First-principles data

1. BiTa on a-HfO$_2$: r²SCAN (remark: a learned potential made the glass; this method failed a lab check: effective work function on HfO₂) Φ$_m$,eff 4.23 eV
2. F-43m TiPtGe(110) on F-43m BAs(110): r²SCAN+rVV10 with HSE06 band edges VBO (TiPtGe relative to BAs) -0.129 eV, CBO (TiPtGe relative to BAs) -0.379 eV
3. Im$\bar{3}$m Ta (110) on top of R$\bar{3}$c AlF$_3$ (01$\bar{1}$2): r²SCAN+rVV10 (remark: this method failed a lab check: work of separation) work of separation 0.984 J m⁻²
4. Im$\bar{3}$m Nb (110) on top of Pnma Ir$_2$Si (001): r²SCAN+rVV10 work of separation 5.07 J m⁻², minimum interfacial distance 2.54 Å, junction contact potential -0.498 eV
5. Pm-3m NiAl(111) on P21/m Zn3Mo2O9(001): r²SCAN+rVV10 (remark: this method failed a lab check: work of separation) work of separation 2.07 J m⁻²
6. Pnma BaCl2(001) on Fd-3m Si(100), fit 2: r²SCAN+rVV10 work of separation 0.534 J m⁻², minimum interfacial distance 2.28 Å, interface dipole barrier -1.38 eV
7. P4$_2$/mnm TaO$_2$ (100) on top of I$\bar{4}$2m Cu$_2$ZnGeSe$_4$ (103): r²SCAN+rVV10 (remark: this method failed a lab check: work of separation) work of separation 0.761 J m⁻²
8. Fm$\bar{3}$m HfO$_2$ (110)/R$\bar{3}$m BaTiF$_6$ (01$\bar{1}$2) heterointerface: r²SCAN+rVV10 with HSE06 band edges VBO (HfO$_2$ relative to BaTiF$_6$) 3.60 eV, CBO (HfO$_2$ relative to BaTiF$_6$) 2.40 eV